DFT results

* Ca2InAgTe4 in P2/m: MS2 (remark: doubtful: it includes the strain energy of another functional's geometry) formation energy -0.8 eV/atom